Computed values

Within r2SCAN ΔSCF, an O atom (of a hydroxyl; neighbours Zn at 2.06 Å (which has 4 O), Zn at 2.09 Å (4 O), In at 2.27 Å (4 O); H at 0.987 Å; 0.99 Å from the defect) at an O vacancy holding two H (charge +2; as one H on metal and a hydroxyl; the missing O was bonded to 2 In, 1 Ga and 1 Zn; nearest metals In at 2.2 Å, Zn at 2.2 Å, In at 2.3 Å, Ga at 2.3 Å and In at 3.4 Å) in amorphous 5:1:3 indium-gallium-zinc oxide (remark: a learned potential made the glass; without the cell's charged background, about 0.2 eV higher per unit of positive charge) is found to have a ΔBE(O 1s) relative to the O mean in the defect-free film of 1.61 eV.
Within r2SCAN ΔSCF, an O atom (of a hydroxyl; neighbours In at 2.21 Å (which has 6 O), In at 2.24 Å (6 O), In at 2.25 Å (6 O); H at 0.969 Å; 0.97 Å from the defect) at two interstitial H from a split H2 (charge 0; as one H on metal and a hydroxyl; the metals nearest to either H are In at 1.7 Å, In at 2.7 Å, In at 2.8 Å, In at 2.9 Å and In at 3.2 Å) in amorphous In₂O₃ (remark: a learned potential made the glass; includes a lasting rearrangement of the glass) is found to have a ΔBE(O 1s) relative to the O mean in the defect-free film of 1.90 eV.
Within PBEsol ΔSCF on HSE06 geometries, an O atom (bonded to 1 H at 0.99 Å, 1 Al at 1.94 Å and 1 In at 2.27 Å; bonded to the added H; 0.6 Å into the amorphous In3GaZn2O8 from the interface) at an In vacancy with added H (charge 0; 1.7 Å into the amorphous In3GaZn2O8 from the interface) in a stack of amorphous In₃GaZn₂O₈ capped with amorphous Al₂O₃ (remark: atoms' shifts narrowly missed their lab check; one small model of the interface) is found to have an O 1s chemical shift relative to the same atom in the absence of the defect of 1.23 eV, an O 1s core-level shift in the initial-state approximation, with respect to the same atom in the absence of the defect of 0.60 eV and a final-state contribution to the O 1s core-level shift relative to the same atom without the defect of 0.63 eV.
An O atom (bonded to 2 Si at 1.62 to 1.65 Å with an angle of 134°; 3.0 Å from the defect's centre; 1.3 Å into the amorphous SiO2 from the interface) at a Si dangling bond (backed by three Si, a centre of the Pb family) with B in place of the Si (charge 0; 1.2 Å into the Si from the interface) in a stack of SiO₂-covered Si(001) (model #3) was studied in HSE06 ΔSCF (remark: atoms' shifts narrowly missed their lab check; one small model of the interface), where its O 1s chemical shift relative to the same atom in the absence of the defect equals 0.02 eV.